Task: estimate the r2SCAN+rVV10 result for Rb₂LiDyBr₆ (Fm3̄m, No. 225).
Answer: mean Bader basin volume (Rb) 30.8 Å³, mean Bader basin volume (Li) 3.7 Å³, mean Bader basin volume (Dy) 15.4 Å³ and mean Bader basin volume (Br) 39.7 Å³

Q: What does r²SCAN give for Sc₃Pd₂Al (P4/mmm, No. 123)?
A: The mean Bader basin volume (Sc) is 11.4 Å³, the mean Bader basin volume (Pd) is 25.4 Å³ and the mean Bader basin volume (Al) is 25.4 Å³.

Q: What does r²SCAN give for LaCu₅Ga₇ (Imm2, No. 44)?
A: The mean Bader basin volume (La) is 20.6 Å³, the mean Bader basin volume (Cu) is 13.5 Å³ and the mean Bader basin volume (Ga) is 15.8 Å³.

Q: What does r2SCAN+rVV10 give for Ba2ZnGeO (P21/m)?
A: The mean Bader basin volume (Ba) is 28.1 Å³, the mean Bader basin volume (Zn) is 18.3 Å³, the mean Bader basin volume (Ge) is 37.8 Å³ and the mean Bader basin volume (O) is 16.7 Å³.

Task: estimate the r²SCAN result for Bi₃ScO₇ (C222₁, No. 20).
Answer: mean Bader basin volume (Bi) 16.5 Å³, mean Bader basin volume (Sc) 8.6 Å³ and mean Bader basin volume (O) 14.0 Å³

Q: What does r²SCAN give for LiAsO₃ (C2/c, No. 15)?
A: The mean Bader basin volume (Li) is 3.2 Å³, the mean Bader basin volume (As) is 7.8 Å³ and the mean Bader basin volume (O) is 15.7 Å³.

Task: estimate the r²SCAN result for Zr2Ni2Sn (P4/mbm).
Answer: mean Bader basin volume (Zr) 14.2 Å³, mean Bader basin volume (Ni) 16.8 Å³ and mean Bader basin volume (Sn) 23.5 Å³

Q: What does r²SCAN give for CaY₃Rh₄ (P4/mmm, No. 123)?
A: The mean Bader basin volume (Ca) is 12.3 Å³, the mean Bader basin volume (Y) is 14.6 Å³ and the mean Bader basin volume (Rh) is 25.6 Å³.

Q: What does r²SCAN give for Hf₂VPt₉ (P4/mmm, No. 123)?
A: The mean Bader basin volume (Hf) is 11.3 Å³, the mean Bader basin volume (V) is 9.5 Å³ and the mean Bader basin volume (Pt) is 17.4 Å³.

Q: What does r2SCAN+U give for ZnScVO4 (C2/m)?
A: The mean Bader basin volume (Zn) is 11.0 Å³, the mean Bader basin volume (Sc) is 8.1 Å³, the mean Bader basin volume (V) is 7.9 Å³ and the mean Bader basin volume (O) is 12.9 Å³.

Task: estimate the r²SCAN result for Sr₄LaZn₅ (P4/mmm, No. 123).
Answer: mean Bader basin volume (Sr) 22.0 Å³, mean Bader basin volume (La) 26.4 Å³ and mean Bader basin volume (Zn) 34.5 Å³

Task: estimate the r²SCAN result for Pd₃PtS₄ (P4₂/m, No. 84).
Answer: mean Bader basin volume (Pd) 17.0 Å³, mean Bader basin volume (Pt) 19.3 Å³ and mean Bader basin volume (S) 17.1 Å³